| compound | theory | net moment [μB/atom] |
|---|---|---|
| gamma-AgI | r²SCAN+rVV10 | 0.00 |